Simulation summary

Calculations on orthorhombic RuGaSb$_{2}$ (Cmce, No. 64) (spin polarisation off) with r2SCAN+rVV10 yield a computed band gap of 0.0 eV.
Calculations on monoclinic LuVBi$_{2}$ (C2/m, No. 12) with r2SCAN+rVV10 yield an energy of formation of -0.4 eV per atom.
Calculations on YFeSiH (P4/nmm) with DFT (r2SCAN) yield a largest atomic moment of 2.35 μB, a magnetisation of 0.00 T, a size of the spin polarisation at Fermi level of 0.00 % and a lead of parallel spins over the best other order of -36 meV per magnetic atom.
With r2SCAN+rVV10, we obtain for Pb5SnO8 (P21212) a net moment of 0.0 μB per atom.
With r2SCAN+rVV10, we obtain for monoclinic CuAu$_{3}$Te$_{4}$ (C2/m, No. 12) a density of 10.32 g/cm³, an energy above competing phases of 169 meV/atom, a cohesive energy of 3.11 eV/atom and a states at Fermi level of 0.49 per eV per atom.
Calculations on monoclinic YIrB (P2$_{1}$/c, No. 14) with DFT (r2SCAN) yield a density of 9.75 g/cm³, an energy above competing phases of -19 meV/atom, a cohesive energy of 6.66 eV/atom and a states at Fermi level of 0.42 per eV per atom.
With BEEF-vdW, we obtain for monoclinic BaLa$_{5}$Ir$_{3}$ (P2$_{1}$/m, No. 11) (compare: mixture) a formation energy in BEEF-vdW of -0.563 eV per atom, a spread of the formation energy over BEEF-vdW's ensemble of 0.205 eV per atom, a spread of the energy above the mixture of its competing phases of 51 meV per atom and a share of the ensemble in which it lies below the mixture of its competing phases of 22 %.
With r2SCAN+U, we obtain for monoclinic copper cobaltite (P2$_{1}$/c, No. 14) a density of 6.42 g/cm³ and an energy above competing phases of 52 meV/atom.